Simulation summary

| Compound | Space group | Case | Theory | Remark | Result |
|---|---|---|---|---|---|
| Cs2KHS2O8 | C2/m | - | MACE-MPA-0 (machine-learned potential) | - | volume 18.0 Å³/atom |
| L12 Pd₃La | Pm3̄m | - | PET-OMAD-S (machine-learned potential) | - | shear modulus (Hill average) 114.4 GPa; Young's modulus (Hill average) 295.3 GPa; elastic constant C11 309.6 GPa; elastic constant C12 197.4 GPa; elastic constant C44 183.7 GPa; Poisson's ratio (Hill average) 0.290 |
| orthorhombic Ge₂C | C222₁ | - | M11-L | - | density of states within about 0.4 eV of the Fermi level 0.057 states/eV per atom |
| monoclinic PbGe₂Br₆ | C2/m | - | SevenNet-l3i5 (machine-learned potential) | - | shear modulus (Hill average) 1.52 GPa; Young's modulus (Hill average) 3.67 GPa; Poisson's ratio (Hill average) 0.202; longitudinal speed of sound in a polycrystal 1.141 km/s; transverse speed of sound in a polycrystal 0.697 km/s; elastic Debye temperature 62.67 K |
| trigonal Zn₅CaO₆ | P3m1 | - | hybrid DFT (HSE06) | - | computed band gap 2.45 eV |
| tetragonal AlAgSiTe₄ | I4̄ | +2.4% uniaxial strain along [001], other dimensions held | hybrid DFT (HSE06) | - | computed smallest direct gap 2.391 eV; hole mass (harmonic mean over directions) 0.355 m_e; energy relative to the unstrained cell 2.523 meV/atom; uniaxial stress, positive in tension 1.070 GPa |
| orthorhombic GaIn₄B₂As₇ | Imm2 | - | hybrid DFT (HSE06) | - | computed band gap 0.50 eV |
| tetragonal Fe₅Mn₂Ti | I4/mmm | - | DFT (r2SCAN) | doubtful: it relaxed to a cell whose proportions differ from the given one's by over 8% | volume 13.1 Å³/atom |
| tetragonal AgPt₆Zr | P4/mmm | -2.4% biaxial strain in the (001) plane | DFT (r2SCAN) | - | lattice constant a 3.903 Å; lattice constant c 8.232 Å; density 18.13 g/cm³; mean distance to the nearest neighbour 2.760 Å; shortest distance from Pt to its first shell of neighbours 2.760 Å; longest distance from Pt to its first shell of neighbours 2.851 Å |
| orthorhombic AlFeSi₂ | Cmcm | - | vdW-DF3-opt2 | - | density of states within about 0.2 eV of the Fermi level 0.363 states/eV per atom |
| tetragonal Ga₄Mo₃Mn | P4/mmm | - | DFT (PBEsol) | not the ground state | energy of formation 0.08 eV/atom |
| trigonal WTiZrTe₆ | P3̄1m | - | r²SCAN+rVV10 | - | density 7.205 g/cm³; mean distance to the nearest neighbour 2.785 Å; lattice constant a 6.533 Å; lattice constant c 13.58 Å |
| C10H8N3O6V | C2 | - | rVV10 | - | computed band gap 2.80 eV |
| orthorhombic Ni₇PdPtMn₃ | Fmmm | - | DFT (PBEsol) | - | net moment 1.15 μB/atom |
| tetragonal ordered Si₀.₅Ge₀.₅ | I4̄ | - | DFT (PBEsol) | - | bulk modulus 82 GPa |
| tetragonal Pd₄Zr₃P₄ | I4̄2m | - | DFT (r2SCAN) | - | density of states within about 0.4 eV of the Fermi level 0.272 states/eV per atom |